Simulation summary

Compound	Space group	Method	Result
LiH3As2O7	C2/m	r2SCAN	field gradient Vzz (Li) -0.13 ×10²¹ V/m²; field gradient's asymmetry (Li) 0.59; quadrupole coupling size (Li) 0.125 MHz; highest NQR line (Li) 0.066 MHz
ScHf$_{2}$InC	No. 123	r2SCAN	field gradient Vzz (C) 0.58 ×10²¹ V/m²; field gradient's asymmetry (C) 0.00
LaCu$_{2}$Sn$_{2}$	No. 12	r2SCAN	field gradient Vzz (La) 4.24 ×10²¹ V/m²; field gradient's asymmetry (La) 0.53; quadrupole coupling size (La) 21.1 MHz; highest NQR line (La) 4.39 MHz; field gradient Vzz (Cu) -0.95 ×10²¹ V/m²; field gradient's asymmetry (Cu) 0.77
MgNiAl$_{3}$	No. 11	r2SCAN	field gradient Vzz (Mg) 1.64 ×10²¹ V/m²; field gradient's asymmetry (Mg) 0.48; quadrupole coupling size (Mg) 7.87 MHz; highest NQR line (Mg) 2.27 MHz; field gradient Vzz (Ni) 1.31 ×10²¹ V/m²; field gradient's asymmetry (Ni) 0.64
Fe$_{2}$ScO$_{2}$(BO$_{3}$)	No. 55	r²SCAN+U	field gradient Vzz (Sc) 2.83 ×10²¹ V/m²; field gradient's asymmetry (Sc) 0.63; quadrupole coupling size (Sc) 15.1 MHz; highest NQR line (Sc) 3.10 MHz; field gradient Vzz (B) 2.67 ×10²¹ V/m²; field gradient's asymmetry (B) 0.04
CaMoO4	I41/amd	r2SCAN	field gradient Vzz (Ca) 2.80 ×10²¹ V/m²; field gradient's asymmetry (Ca) 0.00; quadrupole coupling size (Ca) 2.76 MHz; highest NQR line (Ca) 0.592 MHz; field gradient Vzz (Mo) -5.40 ×10²¹ V/m²; field gradient's asymmetry (Mo) 0.00
YRhZn$_{11}$	No. 12	r2SCAN	field gradient Vzz (Y) -4.39 ×10²¹ V/m²; field gradient's asymmetry (Y) 0.15; field gradient Vzz (Rh) -1.35 ×10²¹ V/m²; field gradient's asymmetry (Rh) 0.01
Mn4SiSb2	I4/mcm	r2SCAN	field gradient Vzz (Sb) 10.5 ×10²¹ V/m²; field gradient's asymmetry (Sb) 0.92; quadrupole coupling size (Sb) 138 MHz; highest NQR line (Sb) 36.9 MHz
CsBC3BrF9	P213	r2SCAN	field gradient Vzz (Cs) 0.95 ×10²¹ V/m²; field gradient's asymmetry (Cs) 0.00; quadrupole coupling size (Cs) 0.079 MHz; highest NQR line (Cs) 0.017 MHz; field gradient Vzz (B) 1.86 ×10²¹ V/m²; field gradient's asymmetry (B) 0.00
CsTa(PO4)2	C2/m, monoclinic	r2SCAN	field gradient Vzz (Cs) 4.50 ×10²¹ V/m²; field gradient's asymmetry (Cs) 0.41; quadrupole coupling size (Cs) 0.373 MHz; highest NQR line (Cs) 0.079 MHz; field gradient Vzz (Ta) 6.09 ×10²¹ V/m²; field gradient's asymmetry (Ta) 0.83
ordered Rb$_{1.5}$K$_{0.5}$AgAs	No. 6	r²SCAN+rVV10	field gradient Vzz (K) -0.99 ×10²¹ V/m²; field gradient's asymmetry (K) 0.30; quadrupole coupling size (K) 1.44 MHz; highest NQR line (K) 0.730 MHz; field gradient Vzz (Ag) -20.7 ×10²¹ V/m²; field gradient's asymmetry (Ag) 0.16
Y$_{4}$AgAu$_{2}$	No. 166	r2SCAN	field gradient Vzz (Ag) 1.15 ×10²¹ V/m²; field gradient's asymmetry (Ag) 0.00
Ti$_{2}$Nb$_{3}$Sn$_{2}$	No. 12	r2SCAN	field gradient Vzz (Ti) -1.51 ×10²¹ V/m²; field gradient's asymmetry (Ti) 0.16; quadrupole coupling size (Ti) 9.04 MHz; highest NQR line (Ti) 1.93 MHz; field gradient Vzz (Sn) -5.28 ×10²¹ V/m²; field gradient's asymmetry (Sn) 0.43
Ca$_{3}$EuZr$_{4}$O$_{12}$	No. 6	r2SCAN	field gradient Vzz (Eu) -10.2 ×10²¹ V/m²; field gradient's asymmetry (Eu) 0.08; quadrupole coupling size (Eu) 223 MHz; highest NQR line (Eu) 66.7 MHz
AgCd$_{3}$Br$_{8}$	No. 12	r²SCAN+rVV10	field gradient Vzz (Ag) 9.52 ×10²¹ V/m²; field gradient's asymmetry (Ag) 0.04
NH$_{4}$AgWS$_{4}$	No. 82	r²SCAN+rVV10	field gradient Vzz (Ag) -5.78 ×10²¹ V/m²; field gradient's asymmetry (Ag) 0.00; field gradient Vzz (W) 5.64 ×10²¹ V/m²; field gradient's asymmetry (W) 0.00; field gradient Vzz (N) 0.012 ×10²¹ V/m²; field gradient's asymmetry (N) 0.00